Calculated properties

Crystal  System  Functional  Mean length of its Si-Si bonds to the surface before the kick [Å]  Si-Si bond length within the group (before the kick) [Å]  Si-H bond distance internal to the group, pre-kick [Å]  Mean d_Si-F within the group before the kick [Å]  Total Bader charge of the group before recoil [e]
Si(111), with one H on each top Si atom, then modified (added HF: 2.6 per nm²)  recoil ejection of Si2HF3 from the surface, kick along the outward normal to the group Si2HF3 as a whole, which has 2 Si-Si bonds to the surface and whose Si lies 2.96 Å below the highest atom, 1.15 nm² cell at 0 K  r2SCAN  2.33  2.32  1.47  1.59  -0.18